ScZn₂ in Imma
functional: DFT-r2SCAN
n(Sc 3d) per atom summed over filled states: 2.2
occupied Sc 3d band center relative to the Fermi level: -1.63 eV
n(Zn 3d) per atom summed over filled states: 9.9
occupied Zn 3d band center relative to the Fermi level: -7.34 eV

AsClCoO₂ in P2₁/m
functional: DFT-HSE06
largest absolute integrated magnetization in any Co atomic sphere: 2.64 μB

NSc₄SiSn in Cmcm
functional: DFT-r2SCAN
volume magnetization μ_0M: 0.061 T
spin polarization at E_F: 50 %

Br₆PdZn in C2/m
functional: r2SCAN+rVV10
calculated band-gap energy: 0.54 eV

MnRu₃Y₂ in P6₃/mmc
functional: DFT-r2SCAN
interband ε_2 at 3 eV: 19
interband ε_2 at 5 eV: 7.8

La8Au2Al in Imm2
functional: DFT-r2SCAN
electric field gradient V_zz at Al: -0.84 ×10²¹ V/m²
Al-site field-gradient asymmetry parameter: 0.40
modulus of the aluminum nuclear quadrupole coupling e²Qq/h: 2.98 MHz
highest nuclear quadrupole resonance frequency of aluminum: 0.867 MHz

AsFe₂O₄Zn in C2/c
functional: r2SCAN+U
ΔH_f: -1.10 eV/atom

BaF₅Ga in P2₁2₁2₁
functional: r2SCAN shifted to the HSE06 gap
photon energy hν at the 1 per micron onset of direct absorption: 8.64 eV
calculated offset of the absorption onset above the band gap: 0.11 eV
photon energy hν at the 10 per micron onset of direct absorption: 9.37 eV
α at 589 nm (direct transitions only): 0.00 per μm
theoretical maximum power conversion efficiency of a 0.5 μm thick solar cell from direct absorption: 0.0 %